Simulation summary

melt-quenched amorphous InGaZnO₄ (quench rate 270 K/ps), O atom (bonded to 1 In, 1 Ga and 2 Zn; 2.49 Å from the defect) at an O vacancy holding one H (charge +1; as H on metal; the missing O was bonded to 2 In and 2 Ga; nearest metals Ga at 1.8 Å, In at 2.1 Å, Ga at 2.3 Å, In at 2.5 Å and In at 3.6 Å) | HSE06 on r2SCAN geometries (remark: such values missed their lab check; a learned potential made the glass) | oxygen-17 quadrupolar coupling C_Q: 4.70 MHz